HfTi3P2 (I4mm), neutral P vacancy (next to 1 Hf and 8 Ti), 30-atom cell, from the pure elements; vdW-DF3-opt2 (remark: doubtful: it includes the strain energy of another functional's geometry); defect formation energy: 4.9 eV
magnesium cadmium tin oxide (MgCd2SnO4) (No. 38), neutral antisite Cd on the Mg sublattice, 32-atom supercell, elemental reference states; r2SCAN+D3(BJ) (remark: doubtful: a label or description may not fit the structure that was computed); defect formation energy: 3.4 eV